1. (101) face of α-cristobalite (SiO$_2$) bearing 4.9 single silanols (≡Si–OH) per square nanometre, reaction Ga-O-H* + ZnEt2 → Ga-O-ZnEt* + C2H6 (next cycle's ligand exchange; following O-H* + GaMe3 → O-GaMe2* + CH4 and then O-GaMe2* + H2O → O-GaMe(OH)* + CH4 and then O-GaMe(OH)* + H2O → O-Ga(OH)2* + CH4; the grafted Ga is bonded to one O and one OH of the surface), computational cell spanning 1.63 nm^2: transition-state theory on RPBE//r2SCAN+rVV10 (remark: r2SCAN+rVV10 missed its lab check on barriers; the starting surface has a lower form) log10(r/s⁻¹) per free site from the gas at 1 Torr and 100 °C -16.2, log10(r/s⁻¹) per free site from the gas at 1 Torr and 200 °C -12.7, log10(r/s⁻¹) per free site from the gas at 1 Torr and 300 °C -10.4, log10(r/s⁻¹) per free site from the gas at 1 Torr and 400 °C -8.7
2. β-Si$_3$N$_4$(0001) surface with 6.0 NH$_2$/nm² and 6.0 NH/nm², reaction N-Si(SiCl3)(NH2)2* + NH3 → N-Si(NH2)3* + SiHCl3 (co-reactant's ligand exchange; following N-H* + Si2Cl6 → N-Si(SiCl3)Cl2* + HCl and then N-Si(SiCl3)Cl2* + NH3 → N-Si(SiCl3)Cl(NH2)* + HCl and then N-Si(SiCl3)Cl(NH2)* + NH3 → N-Si(SiCl3)(NH2)2* + HCl; the grafted Si is bonded to one NH of the surface; SiCl3 = trichlorosilyl), computational cell spanning 1.50 nm^2: transition-state theory on HSE06-D3(BJ)//r2SCAN+rVV10 (remark: r2SCAN+rVV10 missed its lab check on barriers) log10(r/s⁻¹) per free site from the gas at 1 Torr and 100 °C -3.6, log10(r/s⁻¹) per free site from the gas at 1 Torr and 200 °C -2.6, log10(r/s⁻¹) per free site from the gas at 1 Torr and 300 °C -1.9, log10(r/s⁻¹) per free site from the gas at 1 Torr and 400 °C -1.4, decadic logarithm of the unimolecular rate constant (s⁻¹) for reaction of the adsorbed complex at 100 °C 1.1, decadic logarithm of the unimolecular rate constant (s⁻¹) for reaction of the adsorbed complex at 200 °C 3.2